Calculated properties

Task: estimate the r2SCAN + SOC result for electrons in MgSc2SnO6 (R3).
Answer: Seebeck coefficient at 900 K (doping 1e+18 per cm³) -571 μV/K, Seebeck coefficient at 900 K (doping 1e+19 per cm³) -374 μV/K, Seebeck coefficient at 900 K (doping 1e+20 per cm³) -187 μV/K and Seebeck coefficient at 900 K (doping 1e+21 per cm³) -58 μV/K

Task: estimate the HSE06 + SOC result for electrons in the conduction band of K₃Ag₃As₂ (R3̄m).
Answer: Seebeck coefficient at 900 K (doping 1e+18 per cm³) -594 μV/K, Seebeck coefficient at 900 K (doping 1e+19 per cm³) -398 μV/K, Seebeck coefficient at 900 K (doping 1e+20 per cm³) -225 μV/K and Seebeck coefficient at 900 K (doping 1e+21 per cm³) -97 μV/K

Task: estimate the r2SCAN + SOC result for electrons in the conduction band of magnesium dimolybdate (MgMo₂O₇) (P2₁) (remark: The electrons are so heavy that they may hop rather than move in bands, which the calculation assumes).
Answer: Seebeck coefficient at 900 K (doping 1e+18 per cm³) -822 μV/K, Seebeck coefficient at 900 K (doping 1e+19 per cm³) -624 μV/K, Seebeck coefficient at 900 K (doping 1e+20 per cm³) -425 μV/K and Seebeck coefficient at 900 K (doping 1e+21 per cm³) -227 μV/K

Task: estimate the HSE06 + SOC result for holes in ScAlN2 (Pmc21).
Answer: Seebeck coefficient at 900 K (doping 1e+18 per cm³) 772 μV/K, Seebeck coefficient at 900 K (doping 1e+19 per cm³) 574 μV/K, Seebeck coefficient at 900 K (doping 1e+20 per cm³) 377 μV/K and Seebeck coefficient at 900 K (doping 1e+21 per cm³) 187 μV/K

Q: What does r2SCAN + SOC give for electrons in LaCuSe2 (P21/c)?
A: The Seebeck coefficient at 900 K (doping 1e+18 per cm³) is -611 μV/K, the Seebeck coefficient at 900 K (doping 1e+19 per cm³) is -419 μV/K, the Seebeck coefficient at 900 K (doping 1e+20 per cm³) is -240 μV/K and the Seebeck coefficient at 900 K (doping 1e+21 per cm³) is -112 μV/K.

Q: What does r2SCAN + SOC give for holes in Ca₂VO₃(AsO₄) (Cm)?
A: The Seebeck coefficient at 900 K (doping 1e+18 per cm³) is 857 μV/K, the Seebeck coefficient at 900 K (doping 1e+19 per cm³) is 658 μV/K, the Seebeck coefficient at 900 K (doping 1e+20 per cm³) is 460 μV/K and the Seebeck coefficient at 900 K (doping 1e+21 per cm³) is 266 μV/K.

Q: What does r2SCAN + SOC give for electrons in the conduction band of cadmium selenide (CdSe) (P6₃mc)?
A: The Seebeck coefficient at 900 K (doping 1e+18 per cm³) is -353 μV/K and the Seebeck coefficient at 900 K (doping 1e+19 per cm³) is -173 μV/K.

Task: estimate the HSE06 + SOC result for holes in talc (Mg₃Si₄O₁₀(OH)₂) (P1̄) (remark: The holes are so heavy that they may hop rather than move in bands, which the calculation assumes).
Answer: Seebeck coefficient at 900 K (doping 1e+18 per cm³) 866 μV/K, Seebeck coefficient at 900 K (doping 1e+19 per cm³) 668 μV/K, Seebeck coefficient at 900 K (doping 1e+20 per cm³) 469 μV/K and Seebeck coefficient at 900 K (doping 1e+21 per cm³) 271 μV/K

Q: What does r2SCAN + SOC give for holes in Mg2InTaO6 (R3)?
A: The Seebeck coefficient at 900 K (doping 1e+18 per cm³) is 864 μV/K, the Seebeck coefficient at 900 K (doping 1e+19 per cm³) is 666 μV/K, the Seebeck coefficient at 900 K (doping 1e+20 per cm³) is 468 μV/K and the Seebeck coefficient at 900 K (doping 1e+21 per cm³) is 271 μV/K.

Task: estimate the HSE result for holes in SmCuPb (P6₃mc).
Answer: Seebeck coefficient at 900 K (doping 1e+18 per cm³) -27 μV/K, Seebeck coefficient at 900 K (doping 1e+19 per cm³) -26 μV/K, Seebeck coefficient at 900 K (doping 1e+20 per cm³) -24 μV/K and Seebeck coefficient at 900 K (doping 1e+21 per cm³) 15 μV/K

Q: What does r2SCAN + SOC give for holes in LaAgO₂ (P6₃/mmc)?
A: The Seebeck coefficient at 900 K (doping 1e+18 per cm³) is 886 μV/K, the Seebeck coefficient at 900 K (doping 1e+19 per cm³) is 688 μV/K, the Seebeck coefficient at 900 K (doping 1e+20 per cm³) is 490 μV/K and the Seebeck coefficient at 900 K (doping 1e+21 per cm³) is 293 μV/K.

Task: estimate the r2SCAN + SOC result for holes in Y₃Cu₃Sb₄ (I4̄3d) (remark: The undoped crystal's own electrons and holes change the coefficient by 10 μV/K or more up to 10¹⁹ per cm³ at 600 K and up to 10²⁰ at 900 K, and the second set's often at heavier doping and lower temperature too. Those values, of which some even have their sign reversed, hang on the gap, and on giving electrons and holes the same relaxation time. r2SCAN usually makes a gap too narrow. HSE06 gives these bands a gap of 0.51 eV).
Answer: Seebeck coefficient at 900 K (doping 1e+18 per cm³) -86 μV/K, Seebeck coefficient at 900 K (doping 1e+19 per cm³) 4 μV/K, Seebeck coefficient at 900 K (doping 1e+20 per cm³) 266 μV/K and Seebeck coefficient at 900 K (doping 1e+21 per cm³) 119 μV/K